Computed values

Q: What does rVV10 give for a calcium dopant on a gallium site in hexagonal GaS (1 in 16) (remark: doubtful)?
A: The theoretical widest gap near the Fermi level is 0.281 eV.
In the lab, undoped GaS (P63/mmc) shows a band gap of 2.53 eV.

Task: estimate the r²SCAN result for B1 PuS.
Answer: density of states within about 0.4 eV of the Fermi level 1.724 states/eV per atom, spin polarisation near the Fermi level 87.21 % and largest spin moment on one atom 5.072 μB

Q: What does MS-PBEl give for a bromine dopant on a selenium site in Pd8 Se1 Zn2 (P4/mmm, tetragonal) (1 in 4)?
A: The density of states within about 0.4 eV of the Fermi level is 0.662 states/eV per atom.

Task: estimate the GGA-PBEsol result for La4 Ni3 Pd1 Zn2 (Cm, monoclinic).
Answer: bulk modulus 82 GPa

Task: estimate the HSEsol result for the Bi1 Li1 Sn3 Te5(112̄0) surface (R3m, rhombohedral) (8.8 Å film).
Answer: electron affinity 3.8 eV

Q: What does GGA-PBEsol give for the Ir1 N3 Sr3(0001) surface (P6₃/m, hexagonal) (13.1 Å film)?
A: The surface energy is 0.7 J/m².

Q: What does PET-OMat-S (machine-learned potential) give for a zinc dopant on an iron site in Fe1 Nb6 Sn1 (Pm3̄, cubic) (1 in 4)?
A: The substitution energy is -0.3 eV.

Q: What does HSE06+D3(BJ) give for a two-dimensional structure of Co1 Nb1 Te2 (P3m1, trigonal) (1 layer) (remark: doubtful)?
A: The ionization potential is 5.3 eV.

Q: What does HSE06+D3(BJ) give for P substituting for Se (site 2 of 2) in NbW3S6Se2 (P3m1) (1 in 8)?
A: The density of states within about 0.4 eV of the Fermi level is 0.226 states/eV per atom.

Task: estimate the AM05 result for the Al3 Ga1 P2 Sb2(010) surface (Cm, monoclinic) (10.3 Å film).
Answer: electron affinity 4.2 eV

Q: What does MACE-MPA-0 (machine-learned potential) give for Ca2 Sn1 Te3 (Immm, orthorhombic)?
A: The shear modulus (Hill average) is 22.74 GPa, the Young's modulus (Hill average) is 56.71 GPa, the Poisson's ratio (Hill average) is 0.247, the longitudinal speed of sound in a polycrystal is 3.733 km/s, the transverse speed of sound in a polycrystal is 2.165 km/s and the elastic Debye temperature is 222.6 K.

Q: What does HSE give for Mn5FeGeGa (Amm2)?
A: The theoretical band gap is 0.0 eV.

Task: estimate the r²SCAN+SOC result for a neutral vacant tin site (site 5 of 5) in Ge2 Si9 Sn5 (P1, triclinic) (32-atom cell, from the pure elements) (remark: doubtful: it includes the strain energy of another functional's geometry).
Answer: defect formation energy 1.2 eV

Task: estimate the r²SCAN result for a zinc dopant on a copper site in Cu1 Sc2 Si3 (Fmmm, orthorhombic) (1 in 6).
Answer: density of states within about 0.4 eV of the Fermi level 0.309 states/eV per atom

Task: estimate the r²SCAN result for the Fe4 Hf3 Ta1(110) surface (P4/mmm, tetragonal) (4.3 Å film).
Answer: work function 4.1 eV

Task: estimate the r²SCAN result for the Cu1 Ir2 La2(100) surface (Immm, orthorhombic) (6.4 Å film).
Answer: theoretical band gap 0.0 eV

Task: estimate the r²SCAN result for a (111) film of Pd2Ni6N (about 8 Å thick (on the ordered crystal's own axes), with Cu for the outermost Ni).
Answer: net moment 0.2 μB per atom

Task: estimate the PET-OMAD-S (machine-learned potential) result for Mg2YAu (Cmcm).
Answer: bulk modulus 60 GPa

Q: What does r²SCAN give for the Ge1 Mg1 Sb2(112̄0) surface (P3m1, trigonal) (8.9 Å film)?
A: The mean distance to the nearest neighbour is 2.634 Å, the distance between the film's outermost nuclei is 8.044 Å and the shortest distance between two atoms is 2.514 Å.

Task: estimate the HSE result for the Cd2 Pb2 Se5 Sn1(010) surface (R3̄m, rhombohedral) (8.4 Å film).
Answer: theoretical band gap 1.6 eV

Q: What does HSE give for a potassium dopant on a cesium site in Br6 Ca1 Cs1 In1 (P312, trigonal) (1 in 6)?
A: The theoretical widest gap near the Fermi level is 4.079 eV and the theoretical gap between filled and empty levels is 4.079 eV.

Task: estimate the GGA-PBEsol result for the Co2 Fe3 Pd1(110) surface (P4/mmm, tetragonal) (5.8 Å film).
Answer: theoretical band gap 0.0 eV

Task: estimate the HSE result for the (010) surface of V3B4 (Immm) (7.5 Å film).
Answer: density of states within about 0.2 eV of the Fermi level 0.358 states/eV per atom

Task: estimate the HSE result for the C4 Sc2 Zr3(001) surface (C2/m, monoclinic) (14.1 Å film).
Answer: work function 2.5 eV